First-principles data

With r²SCAN, we obtain for B_i at the θ-CuAl2 (101)[010] STGB (solute concentration per unit boundary area: 1.08 nm⁻²) (remark: not checked against measurements; a lower structure of the clean boundary exists) a segregation energy at the most favourable site relative to the corresponding bulk CuAl2 site, negative if bound of -0.39 eV.